transition-state theory on optB88-vdW//r²SCAN+rVV10 (no better than guessing on published processes) predicts that the initial uptake of MoO2Cl2 after the inhibitor butanal (100 Pa; a full layer wherever it stays) on pristine Mo(110) compared to a-TiO2 with a surface OH density of 4.1 per nm² (P_prec = 10 Pa) (remark: r2SCAN+rVV10 missed its lab check on sticking probabilities; first steps on ideal surfaces, not a film's selectivity; one patch of a glass that a learned potential made; this approach missed its lab check on selectivity; uptake on Mo(110) is rough; uptake on TiO2 is rough) has a log10 of the ratio of the uptake rate on Mo(110) to that on TiO2 at 250 °C of -11.6 and a log10 of the ratio of the uptake rate on Mo(110) to that on TiO2 at 400 °C of -10.2.